Simulation summary

With PBEsol, we obtain for AgGe2Y2 (space group P4/mbm, tetragonal) ((100) plane strained biaxially by +1%) an elastic strain energy of 1.943 meV/atom and a mean biaxial stress (tension positive) of 1.429 GPa.

With PET-OMat-S (machine-learned potential), we obtain for CoAuC2Se2 (space group Pc) (-0.5% biaxial strain in the (001) plane) an elastic strain energy of 0.552 meV/atom and a mean biaxial stress (tension positive) of -1.327 GPa.

With GFN1-xTB (tight binding), we obtain for ordered Si2.75Ge0.25N4 (space group P1, triclinic) (uniaxially strained by +2% along [001]) an elastic strain energy of 3.312 meV/atom and a stress along the uniaxial loading direction (positive for tension) of 4.636 GPa.

With PBEsol, we obtain for InNbO4 (space group Cmmm, orthorhombic) (ε_biax = +3.6% in the (010) plane, all other strains zero) an elastic strain energy of 52.00 meV/atom and a mean biaxial stress (tension positive) of 17.50 GPa.

With MACE-MPA-0 (machine-learned potential), we obtain for AlB5N6 (space group Cm, monoclinic) ((001) plane strained biaxially by +2.4%) an elastic strain energy of 17.67 meV/atom and a mean biaxial stress (tension positive) of 16.90 GPa.

With PBEsol, we obtain for wurtzite BN (uniaxial ε_[11-20] = +3%, ε_⊥ = 0) an elastic strain energy of 14.46 meV/atom and a stress along the uniaxial loading direction (positive for tension) of 25.93 GPa.

With PET-OMAD-S+D3(BJ) (machine-learned potential), we obtain for Cd3Se2Te (space group Cmc2_1, orthorhombic) (uniaxial ε_[100] = -3.6%, ε_⊥ = 0) an elastic strain energy of 8.514 meV/atom and a stress along the uniaxial loading direction (positive for tension) of -2.635 GPa.

Calculations on Cd3Pt3SbSn (space group Pm, monoclinic) ((100) plane strained biaxially by +1%) with PBE yield an elastic strain energy of 0.978 meV/atom and a mean biaxial stress (tension positive) of 0.880 GPa.

Calculations on O3PbZr (space group Amm2, orthorhombic) ((001) plane strained biaxially by +1%) with MACE-MPA-0 (machine-learned potential) yield an elastic strain energy of 2.307 meV/atom and a mean biaxial stress (tension positive) of 2.396 GPa.

Calculations on AlAsAuI (space group R3m, rhombohedral) (ε_biax = +1.6% in the (0001) plane, all other strains zero) with PET-MAD-S 1.6 (machine-learned potential) yield an elastic strain energy of 5.114 meV/atom and a mean biaxial stress (tension positive) of 1.732 GPa.

With PBEsol, we obtain for HfO2 (space group P4_2/nmc, tetragonal) ((001) plane strained biaxially by +1%) an elastic strain energy of 3.838 meV/atom and a mean biaxial stress (tension positive) of 5.980 GPa.

Calculations on C6CdCs2FeN6 (space group Fm-3m, cubic) (ε_biax = +2.4% in the (001) plane, all other strains zero) with SevenNet-0 (machine-learned potential) yield an elastic strain energy of 6.453 meV/atom and a mean biaxial stress (tension positive) of 1.999 GPa.

With CHGNet 0.3.0 (machine-learned potential), we obtain for LiNZn (space group F-43m, cubic) ((110) plane strained biaxially by +1.6%) an elastic strain energy of 2.324 meV/atom and a mean biaxial stress (tension positive) of 2.172 GPa.

With MACE-MPA-0 (machine-learned potential), we obtain for Cd2Pb3Se5 (space group C2/m, monoclinic) (ε_biax = +2% in the (001) plane, all other strains zero) an elastic strain energy of 7.183 meV/atom and a mean biaxial stress (tension positive) of 1.982 GPa.

With PBEsol, we obtain for ordered Sc0.75Ga0.25N (space group R-3m, rhombohedral) (uniaxially strained by +1.5% along [11-20]) an elastic strain energy of 2.355 meV/atom and a stress along the uniaxial loading direction (positive for tension) of 4.759 GPa.

Calculations on Cu3Pt (space group C2/m, monoclinic) (sheared by +6.75% between the [100] and [010] axes) with PET-MAD-S 1.6 (machine-learned potential) yield an elastic strain energy of 10.72 meV/atom and a τ_shear of 4.090 GPa.